DFT results

r²SCAN+U run on InAlCrF₆ (space group C2, #5), at 300 K finished: median vg (heat carriers, highest-κ direction) = 1.4 km s⁻¹, median relaxation time τ of the heat carriers in the direction of maximum thermal conductivity = 0.68 ps
r²SCAN+U run on Bi₂NiGeO₆ (space group R3, #146) finished: mean onsite force constant of the bismuth atoms = 179 N/m, mean onsite force constant of the nickel atoms = 186 N/m, mean onsite force constant of the germanium atoms = 376 N/m, mean onsite force constant of the oxygen atoms = 176 N/m
DFT (r2SCAN) run on Ba3P14 (space group P21/c), at 300 K finished: phonon frequency below which 50% of the heat is carried = 28 cm-1, phonon frequency below which 90% of the heat is carried = 78 cm-1
HSE06 with spin–orbit coupling run on Y4Zr3O12 (space group P-1), electrons finished: largest ratio of power factor to scattering time at 300 K = 7.1 ×10¹⁰ W/(m K² s), largest ratio of power factor to scattering time at 600 K = 15 ×10¹⁰ W/(m K² s), largest ratio of power factor to scattering time at 900 K = 17 ×10¹⁰ W/(m K² s)
HSE06 with spin–orbit coupling run on cubic Ag₂O (space group Pn3̄m, #224), mobile holes (h⁺) finished: maximum S²σ/τ at 300 K for abs(S) ≥ 100 μV/K = 3.1 ×10¹⁰ W/(m K² s)
r²SCAN+U run on NiSnF₆ (space group R3̄, #148), at 600 K finished: median phonon MFP for thermal transport = 9.7 nm, median group velocity vg of the heat carriers = 2.9 km s⁻¹, median phonon lifetime (heat-carrying modes) = 3.3 ps
DFT (r2SCAN) run on A15 Mo₃Ga finished: room-temperature resistivity = 26.0 μΩ-cm
HSE06 with spin–orbit coupling run on Cs2SnAs2 (space group Ibam) finished: thermoelectric power of the undoped crystal parallel to the a axis at 900 K = -39 uV/K, intrinsic Seebeck coefficient along the b axis at 900 K = 91 uV/K, undoped thermopower at 900 K with ∇T along c = -670 uV/K